Calculated properties

C_i near the nitrided SiO2/4H-SiC(11-20) interface, 0.9 Å into the 4H-SiC from interface 2, bonded to 1 C + 2 Si at charge +2, bonded to 4 Si at charge -2 | DFT-HSE06 (remark: one site in one model; the defect moves or rebonds away from this site; this method missed its lab check) | A_iso(14N) of the atom with the highest spin population, q = +1 22.7 MHz
N_O defect near the interface between amorphous Al2O3 and the amorphous InGaZnO4 beneath it, 2.6 Å into the amorphous Al2O3 from interface 2, at a site bonded to 2 Al | DFT-HSE06 (remark: one site in one model; its depth differs with its charge; this method missed its lab check) | A_iso(14N) of the atom with the highest spin population, q = +4 42.1 MHz
Ga vacancy near the interface of coherently strained Al0.25Ga0.75N on GaN(0001), 1.6 Å into the GaN from interface 2, the N face, (000-1), of GaN against Al0.25Ga0.75N, at a site bonded to 4 N | DFT-HSE06 (remark: one site in one model; this method missed its lab check) | A_iso(14N) of the atom with the highest spin population, q = 0 12.9 MHz